Simulation summary

Within r2SCAN+SOC, holes in CaCu2Ge2 [I4/mmm] (remark: The undoped crystal's own electrons and holes change the coefficient by 10 μV/K or more up to 10²¹ per cm³ at 300 K, up to 10²¹ at 600 K and up to 10²¹ at 900 K, and the second set's often at heavier doping and lower temperature too. Those values hang on the overlap, and on giving electrons and holes the same relaxation time. r2SCAN can close a real gap) is found to have a highest power factor normalised by the relaxation time at 300 K of 0.28 ×10¹⁰ W/(m K² s), a highest power factor normalised by the relaxation time at 600 K of 0.95 ×10¹⁰ W/(m K² s) and a highest power factor normalised by the relaxation time at 900 K of 1.9 ×10¹⁰ W/(m K² s).